In2NAs (P-4m2) by PET-OMAD-S (machine-learned potential) -> G_VRH 32.64 GPa, aggregate Young's modulus Y (VRH) 86.42 GPa, second-order elastic constant C11 141.9 GPa, second-order elastic constant C12 38.54 GPa, second-order elastic constant C13 65.19 GPa, second-order elastic constant C33 113.5 GPa
tetragonal As2 Ga1 In2 P1 (P-4m2, tetragonal) by DFT-PBEsol -> G_VRH 31.81 GPa, aggregate Young's modulus Y (VRH) 81.64 GPa, second-order elastic constant C11 110.8 GPa, second-order elastic constant C12 28.27 GPa, second-order elastic constant C13 48.45 GPa, second-order elastic constant C33 92.51 GPa
rhombohedral B1 In1 Sb2 (R3m, rhombohedral) by PET-OMat-S (machine-learned potential) -> G_VRH 15.66 GPa, aggregate Young's modulus Y (VRH) 42.16 GPa, second-order elastic constant C11 57.85 GPa, second-order elastic constant C12 25.19 GPa, second-order elastic constant C13 50.98 GPa, second-order elastic constant C33 99.28 GPa
orthorhombic Co1 Cu1 Y1 (Imma, orthorhombic) by MACE-MPA-0 (machine-learned potential) -> G_VRH 33.40 GPa, aggregate Young's modulus Y (VRH) 90.26 GPa, Poisson's ratio (Voigt–Reuss–Hill average) 0.351, isotropic aggregate V_P 4.443 km/s, isotropic aggregate V_S 2.128 km/s, elastic-constant Debye temperature T_D 283.6 K
CuPt-ordered Al0.5Ga0.5As (R3m, rhombohedral) by PET-OMat-S (machine-learned potential) -> G_VRH 39.73 GPa, aggregate Young's modulus Y (VRH) 98.49 GPa
tetragonal Cd7 S5 Se2 (I-4m2, tetragonal) by PET-OMAD-S (machine-learned potential) -> G_VRH 15.64 GPa, aggregate Young's modulus Y (VRH) 43.02 GPa, second-order elastic constant C11 84.43 GPa, second-order elastic constant C12 36.73 GPa, second-order elastic constant C13 51.33 GPa, second-order elastic constant C33 68.45 GPa
hexagonal Co6 Ta1 W1 (P-6m2, hexagonal) by PET-OMat-S (machine-learned potential) -> G_VRH 123.6 GPa, aggregate Young's modulus Y (VRH) 317.1 GPa, second-order elastic constant C11 422.6 GPa, second-order elastic constant C12 173.4 GPa, second-order elastic constant C13 136.3 GPa, second-order elastic constant C33 446.5 GPa
trigonal ordered Ga0.5Al0.5P (P3m1, trigonal) by DFT-PBEsol -> G_VRH 47.81 GPa, aggregate Young's modulus Y (VRH) 121.0 GPa, second-order elastic constant C11 156.3 GPa, second-order elastic constant C12 57.16 GPa, second-order elastic constant C13 41.16 GPa